formula; case; method; remark; result
otherwise hydrogen-terminated Si(110) surface; reaction SiH3Cl(g) → SiH2Cl* + H* (dissociative adsorption) at two bonded surface atoms (bare Si and bare Si), lateral cell area of 1.25 nm²; transition-state theory on r2SCAN+rVV10; this method missed its lab check on barriers; "log10 of the reaction rate per free site in s⁻¹ from the gas at 1 Torr and 400 °C 2.9; log10 of the reaction rate per free site in s⁻¹ from the gas at 1 Torr and 600 °C 2.6; log10 of the reaction rate per free site in s⁻¹ from the gas at 1 Torr and 800 °C 2.5; log10 of the reaction rate per free site in s⁻¹ from the gas at 1 Torr and 1000 °C 2.4; common logarithm of the rate constant in s⁻¹ for the adsorbed reactant to cross the barrier at 400 °C 10.9; common logarithm of the rate constant in s⁻¹ for the adsorbed reactant to cross the barrier at 600 °C 11.1"
H-covered Si(001)-(2×1) with rebonded SB step edges, apart from the reacting sites; "reaction SiHCl3(g) → SiHCl2* + Cl* (dissociative adsorption; SiHCl2 goes to the Ge atom and Cl to the Si atom) at two neighbouring rebonded atoms at a step's foot (bare Si and bare Ge), lateral cell area of 4.73 nm²"; transition-state theory on r2SCAN+rVV10; this method missed its lab check on barriers; "log10 of the reaction rate per free site in s⁻¹ from the gas at 1 Torr and 400 °C 2.1; log10 of the reaction rate per free site in s⁻¹ from the gas at 1 Torr and 600 °C 2.0; log10 of the reaction rate per free site in s⁻¹ from the gas at 1 Torr and 800 °C 2.0; log10 of the reaction rate per free site in s⁻¹ from the gas at 1 Torr and 1000 °C 2.0; common logarithm of the rate constant in s⁻¹ for the adsorbed reactant to cross the barrier at 400 °C 10.4; common logarithm of the rate constant in s⁻¹ for the adsorbed reactant to cross the barrier at 600 °C 10.8"
low-cristobalite SiO2(101) carrying 4.9 single (Q³) SiOH groups per 100 Å²; "reaction O-SiHMe2* + H → O-SiHMe(CH2)* + H2 (hydrogen abstraction by a radical; following O-H* + SiH2Me2 → O-SiHMe2* + H2; the grafted Si is bonded to one O of the surface), lateral cell size 1.63 nm²"; transition-state theory on r2SCAN+rVV10; not checked against measurements; "log10 of the reaction rate per free site (s⁻¹) from the gas phase at 1 Torr and 100 °C 3.6; log10 of the reaction rate per free site (s⁻¹) from the gas phase at 1 Torr and 200 °C 4.0; log10 of the reaction rate per free site (s⁻¹) from the gas phase at 1 Torr and 300 °C 4.3; log10 of the reaction rate per free site (s⁻¹) from the gas phase at 1 Torr and 400 °C 4.5"